Computed values

When solid Ga(dmap)2(Me) (molecular crystal, space group P-1, 2 formula units per primitive cell) is calculated with r²SCAN+rVV10//rev-vdW-DF2 (remark: the same calculation in rev-vdW-DF2 missed its lab check on differences between like compounds; melting and decomposition are ignored), the log10 of the 25 °C saturation vapor pressure in Pa is -2.3, the log10 of the 50 °C saturation vapor pressure in Pa is -0.9, the log10 of the 100 °C saturation vapor pressure in Pa is 1.5, the log10 of the 150 °C saturation vapor pressure in Pa is 3.3 and the T$_{sub}$(P$_{vap}$ = 1 Torr) is 390 K.
We ran rev-vdW-DF2 on solid Ti(C4H9Se)2(C5H5)2 (C4H9Se has SMILES CC(C)(C)[Se-]) (ordered model of a disordered molecular solid, C2/c symmetry, primitive-cell Z = 2) (remark: this method missed its lab check on differences between like compounds; melting and decomposition are ignored; this method overstates metal-organics' vapor pressures, on average over tenfold; this functional's sublimation energies depend on the pseudopotentials) and found that its log10 of the 25 °C saturation vapor pressure in Pa is -7.2, its log10 of the 200 °C saturation vapor pressure in Pa is 1.0, its log10 of the 250 °C saturation vapor pressure in Pa is 2.4, its log10 of the 300 °C saturation vapor pressure in Pa is 3.4 and its T$_{sub}$(P$_{vap}$ = 1 Torr) is 514 K.
We ran r²SCAN+rVV10//rev-vdW-DF2 on solid C2H10BN (SMILES [BH3-][NH+](C)C) (molecular solid, space group: P21/c, formula units per primitive cell: 4) (remark: the same calculation in rev-vdW-DF2 missed its lab check on differences between like compounds; melting and decomposition are ignored) and found that its log10 of the 25 °C saturation vapor pressure in Pa is 0.6, its log10 of the 75 °C saturation vapor pressure in Pa is 2.5, its log10 of the 125 °C saturation vapor pressure in Pa is 3.9 and its T$_{sub}$(P$_{vap}$ = 1 Torr) is 338 K.
When solid Re2(CO)10 (molecular crystal, space group C2/c, 2 formula units per primitive cell) is calculated with r²SCAN+rVV10//rev-vdW-DF2 (remark: the same calculation in rev-vdW-DF2 missed its lab check on differences between like compounds; melting and decomposition are ignored), the log10 of the -25 °C saturation vapor pressure in Pa is -4.7, the log10 of the 25 °C saturation vapor pressure in Pa is -1.1, the log10 of the 75 °C saturation vapor pressure in Pa is 1.5 and the T$_{sub}$(P$_{vap}$ = 1 Torr) is 363 K.
We ran r²SCAN+rVV10//rev-vdW-DF2 on solid Zn(C11H25NPSe)2 (C11H25NPSe has SMILES CC(C)N=P([Se-])(C(C)(C)C)C(C)(C)C) (molecular crystal, space group P21) (remark: the same calculation in rev-vdW-DF2 missed its lab check on differences between like compounds; melting and decomposition are ignored) and found that its log10 of the 25 °C saturation vapor pressure in Pa is -9.4, its log10 of the 200 °C saturation vapor pressure in Pa is 0.3, its log10 of the 250 °C saturation vapor pressure in Pa is 1.9, its log10 of the 300 °C saturation vapor pressure in Pa is 3.2 and its T$_{sub}$(P$_{vap}$ = 1 Torr) is 531 K.
When solid Ga2(NMe2)4(Me)2 (molecular crystal, space group P21/c, 4 formula units per primitive cell, an ordered model of a disordered crystal) is calculated with r²SCAN-D4//rev-vdW-DF2 (remark: the same calculation in rev-vdW-DF2 missed its lab check on differences between like compounds; melting and decomposition are ignored; this method overstates metal-organics' vapor pressures, on average over tenfold), the log10 of the 25 °C saturation vapor pressure in Pa is -0.1, the log10 of the 75 °C saturation vapor pressure in Pa is 2.4, the log10 of the 125 °C saturation vapor pressure in Pa is 4.2 and the T$_{sub}$(P$_{vap}$ = 1 Torr) is 343 K.
When solid Ru(C5H4F)2 (C5H4F has SMILES Fc1cc[cH-]c1) (molecular crystal, space group P21/c, Z = 4 in the primitive cell, hypothetical structure based on the Fe analogue) is calculated with PBE0-D4//rev-vdW-DF2 (remark: the same calculation in rev-vdW-DF2 missed its lab check on differences between like compounds; melting and decomposition are ignored; this method overstates metal-organics' vapor pressures, on average over tenfold), the log10 of the 25 °C saturation vapor pressure in Pa is 2.0, the log10 of the 75 °C saturation vapor pressure in Pa is 4.0, the log10 of the 125 °C saturation vapor pressure in Pa is 5.4 and the T$_{sub}$(P$_{vap}$ = 1 Torr) is 301 K.
When crystalline PbBr$_{2}$ (chain structure, space group Pnma, 4 formula units per primitive cell) is calculated with rev-vdW-DF2 (remark: this method missed its lab check on differences between like compounds; melting and decomposition are ignored; the crystal's vibrations may need more k-points; this functional's sublimation energies depend on the pseudopotentials), the log10 of the 25 °C saturation vapor pressure in Pa is -15.9, the log10 of the 425 °C saturation vapor pressure in Pa is 1.3, the log10 of the 475 °C saturation vapor pressure in Pa is 2.1, the log10 of the 525 °C saturation vapor pressure in Pa is 2.8 and the T$_{sub}$(P$_{vap}$ = 1 Torr) is 750 K.
When solid Ga(C7H13N2)(Me)2 (C7H13N2 has SMILES CN=C(C)C=C(C)[N-]C) (molecular crystal, space group Pmmn, 2 formula units per primitive cell, hypothetical packing copied from the Al analogue) is calculated with rev-vdW-DF2 (remark: this method missed its lab check on differences between like compounds; melting and decomposition are ignored; this method overstates metal-organics' vapor pressures, on average over tenfold; this functional's sublimation energies depend on the pseudopotentials), the log10 of the 25 °C saturation vapor pressure in Pa is -0.8, the log10 of the 75 °C saturation vapor pressure in Pa is 1.6, the log10 of the 125 °C saturation vapor pressure in Pa is 3.4 and the T$_{sub}$(P$_{vap}$ = 1 Torr) is 360 K.
We ran r²SCAN-D4//rev-vdW-DF2 on solid C6H16F4N2Si (SMILES C[N+]1(C)CC[N+](C)(C)[Si-2]1(F)(F)(F)F) (molecular lattice, space group P21, primitive-cell Z = 2) (remark: the same calculation in rev-vdW-DF2 missed its lab check on differences between like compounds; melting and decomposition are ignored) and found that its log10 of the 25 °C saturation vapor pressure in Pa is -5.0, its log10 of the 150 °C saturation vapor pressure in Pa is 1.0, its log10 of the 200 °C saturation vapor pressure in Pa is 2.5, its log10 of the 250 °C saturation vapor pressure in Pa is 3.7 and its T$_{sub}$(P$_{vap}$ = 1 Torr) is 461 K.
When solid In(Me)3 (molecular crystal, space group R3) is calculated with PBE0-D4//rev-vdW-DF2 (remark: the same calculation in rev-vdW-DF2 missed its lab check on differences between like compounds; melting and decomposition are ignored; this method overstates metal-organics' vapor pressures, on average over tenfold; a very soft mode may overstate the entropy and pressure), the log10 of the -75 °C saturation vapor pressure in Pa is -1.7, the log10 of the -25 °C saturation vapor pressure in Pa is 1.6, the log10 of the 25 °C saturation vapor pressure in Pa is 3.8 and the T$_{sub}$(P$_{vap}$ = 1 Torr) is 258 K.
We ran r²SCAN+rVV10//rev-vdW-DF2 on crystalline Al$_{2}$I$_{6}$ (molecular solid, space group: P21/c, formula units per primitive cell: 2) (remark: the same calculation in rev-vdW-DF2 missed its lab check on differences between like compounds; melting and decomposition are ignored; a very soft mode may overstate the entropy and pressure) and found that its log10 of the 25 °C saturation vapor pressure in Pa is -2.3, its log10 of the 125 °C saturation vapor pressure in Pa is 2.3, its log10 of the 175 °C saturation vapor pressure in Pa is 3.9, its log10 of the 225 °C saturation vapor pressure in Pa is 5.1 and its T$_{sub}$(P$_{vap}$ = 1 Torr) is 392 K.
When solid C3H9NOSi (SMILES CC(C)=NO[SiH3]) (molecular solid, space group: P21/c, formula units per primitive cell: 4) is calculated with r²SCAN-D4//rev-vdW-DF2 (remark: the same calculation in rev-vdW-DF2 missed its lab check on differences between like compounds; melting and decomposition are ignored), the log10 of the -75 °C saturation vapor pressure in Pa is 1.0, the log10 of the -25 °C saturation vapor pressure in Pa is 4.0, the log10 of the 25 °C saturation vapor pressure in Pa is 5.9 and the T$_{sub}$(P$_{vap}$ = 1 Torr) is 215 K.
When crystalline Ni(C$_{5}$H$_{5}$)$_{2}$ (ordered model of a disordered molecular solid, P21/c symmetry, primitive-cell Z = 2) is calculated with PBE0-D4//rev-vdW-DF2 (remark: the same calculation in rev-vdW-DF2 missed its lab check on differences between like compounds; melting and decomposition are ignored; this method overstates metal-organics' vapor pressures, on average over tenfold), the log10 of the 0 °C saturation vapor pressure in Pa is 1.3, the log10 of the 25 °C saturation vapor pressure in Pa is 2.4, the log10 of the 50 °C saturation vapor pressure in Pa is 3.3, the log10 of the 100 °C saturation vapor pressure in Pa is 4.8 and the T$_{sub}$(P$_{vap}$ = 1 Torr) is 293 K.
We ran r²SCAN-D4//rev-vdW-DF2 on Al(C$_{2}$H$_{7}$N)H$_{3}$ (solid, SMILES for C$_{2}$H$_{7}$N: CNC) (molecular solid, space group: P21/c, formula units per primitive cell: 4) (remark: the same calculation in rev-vdW-DF2 missed its lab check on differences between like compounds; melting and decomposition are ignored; this method overstates metal-organics' vapor pressures, on average over tenfold) and found that its log10 of the 25 °C saturation vapor pressure in Pa is 0.0, its log10 of the 75 °C saturation vapor pressure in Pa is 2.1, its log10 of the 125 °C saturation vapor pressure in Pa is 3.7 and its T$_{sub}$(P$_{vap}$ = 1 Torr) is 348 K.
When solid Cu2(C10H21N2)2 (C10H21N2 has SMILES CCC(C)N=C(C)[N-]C(C)CC) (ordered model of a disordered molecular solid, C2/c symmetry, primitive-cell Z = 2) is calculated with r²SCAN-D4//rev-vdW-DF2 (remark: the same calculation in rev-vdW-DF2 missed its lab check on differences between like compounds; melting and decomposition are ignored; this method overstates metal-organics' vapor pressures, on average over tenfold; the crystal's structure is less sure, from a coarse mesh; a very soft mode may overstate the entropy and pressure), the log10 of the 25 °C saturation vapor pressure in Pa is -3.4, the log10 of the 125 °C saturation vapor pressure in Pa is 2.0, the log10 of the 175 °C saturation vapor pressure in Pa is 3.7, the log10 of the 225 °C saturation vapor pressure in Pa is 5.1 and the T$_{sub}$(P$_{vap}$ = 1 Torr) is 402 K.